Calculated properties

vdW-DF-cx run on LiTlS (space group R-3m) finished: volume per atom = 22.9 Å^3/atom